{"formula": "Ge₂Si", "sg": "P3m1", "case": "point defect Ge_{Si}⁰ (site 4 of 4), 48-atom cell, Ge-rich", "xc": "SCAN", "remark": "doubtful: it includes the strain energy of another functional's geometry", "formation enthalpy [eV]": 0.13}
{"formula": "ordered CdSe₀.₂Te₀.₈", "sg": "R3m", "case": "(11-20) face, 6.9 Å film", "xc": "SevenNet-0 (machine-learned potential)", "γ_surf [J m-2]": 0.19}
{"formula": "alpha-GeTe", "sg": "R3m", "case": "(11-20) face, 8.3 Å film", "measured": "GeTe (R3m): electron affinity = 4.2 eV (2e+20 carriers per cm³, from Al-Al2O3-GeTe junction, tunnelling)", "xc": "PBEsol", "EA [eV]": 4.10}
{"formula": "VPBr", "sg": "P63mc", "case": "sheet, 1 layer", "xc": "PBE+D3(BJ)", "D(E) averaged from about 0.2 eV below to about 0.2 eV above EF [states/eV per atom]": 0.838, "spin polarization near EF [%]": -29.78, "highest spin moment of any atom [μ_B]": 0.276}